Simulation summary

the first transition state in the aqueous cleavage of the Si-F bond of Si(OH)3-F by acid hydrolysis with H3O⁺, 4 further explicit waters, etchant at 1 mol/L, associative path; at this point: Si-O forms by ωB97M-V/SMD//B3LYP-D4 → WBI of the Si–F bond to the leaving group 0.61, partial charge on the central Si from IAO population analysis 2.00 e, leaving F atom charge (IAO) -0.60 e, WBI of the forming Si–O bond 0.12